| Formula | Case | Functional | net Bader charge on the reacting Zn atom at the saddle point [e] | net Bader charge on the reacting S atom at the saddle point [e] | net Bader charge on the reacting Cl atom at the saddle point [e] | net Bader charge on the reacting F atom at the saddle point [e] |
|---|---|---|---|---|---|---|
| bare zinc-blende ZnS(110) | etch step ClF3(g) → ClF2 (on 1 S and 1 Zn) + F (on 1 Zn) (ClF3 breaking its Cl-F bond), surface unit cell of 1.22 nm² | r²SCAN+rVV10 | 0.98 | -0.65 | 0.92 | -0.47 |